First-principles data

HSE06 at r²SCAN's lattice predicts that the O-H pair (O(N)–H(i)) in boron nitride in F-43m (q = 0, C3v) has a H–B bond length at the defect of 1.116 angstrom and a ⟨d(O–B)⟩ over 3 B neighbors of the defect O of 1.544 angstrom.